Computed values

CaMg3 [P6_3/mmc], substitutional strontium on the calcium site, 1 in 12 / GGA-PBEsol / density of states within about 0.4 eV of the Fermi energy 0.614 states/eV per atom
Mo2IrRh [Pmm2] / vdW-DF-C09 / density of states within about 0.4 eV of the Fermi energy 0.768 states/eV per atom
Y2IrPt3Al4 [P-4m2], substitutional tin on the aluminum site (site 1 of 3), 1 in 16 / r2SCAN+SOC / density of states within about 0.4 eV of the Fermi energy 0.477 states/eV per atom
Ba2AlTe4 [P2_1/m], neutral vacancy on the tellurium sublattice (site 3 of 3), 28-atom cell / LDA (remark: doubtful: the cells may differ in a second way, such as a distortion that only some of them made, so their differences needn't come from the stated change) / density of states within about 0.4 eV of the Fermi energy 0.031 states/eV per atom
TiCu4ZnAl2 [P4/mmm], neutral vacancy on the copper sublattice, 32-atom cell / GGA-PBEsol / density of states within about 0.4 eV of the Fermi energy 0.428 states/eV per atom
TiPt2SSe5 [P3m1], substitutional iodine on the sulfur site, 1 in 4 / r²SCAN / density of states within about 0.4 eV of the Fermi energy 0.356 states/eV per atom
Cu3SbSe4 [I-42m] / MS-B86bl / density of states within about 0.4 eV of the Fermi energy 0.336 states/eV per atom
Mg3Zr4 [P6_3/m], substitutional tin on the magnesium site, 1 in 12 / r²SCAN / density of states within about 0.4 eV of the Fermi energy 0.766 states/eV per atom
MgHf2C [R-3m], N substituting for C, 1 in 13 / r2SCAN+SOC / density of states within about 0.4 eV of the Fermi energy 0.428 states/eV per atom
PdSe [R3m], neutral vacancy on the selenium sublattice, 30-atom cell / r²SCAN / density of states within about 0.4 eV of the Fermi energy 0.478 states/eV per atom
TiV [P4/nmm], substitutional niobium on the titanium site, 1 in 16 / HSE03 / density of states within about 0.4 eV of the Fermi energy 1.083 states/eV per atom
CaMgIn [I4/mmm], substitutional cadmium on the magnesium site, 1 in 10 / r2SCAN+SOC / density of states within about 0.4 eV of the Fermi energy 0.560 states/eV per atom